{"compound": "Pb4 S1 Se1 Te2", "space_group": "Pmm2", "method": "PBE", "enthalpy of formation [eV atom⁻¹]": -0.46}
{"compound": "Hf2 K1 O6 Y1", "space_group": "P4/mmm", "method": "PBEsol", "enthalpy of formation [eV atom⁻¹]": -3.25}
{"compound": "Te4 Ti1 W1", "system": "nanosheet", "method": "PBE", "remark": "doubtful: it includes the strain energy of another functional's geometry", "enthalpy of formation [eV atom⁻¹]": -0.27}
{"compound": "Al1 Ga1 N2", "space_group": "P3m1", "method": "LDA", "enthalpy of formation [eV atom⁻¹]": -1.43}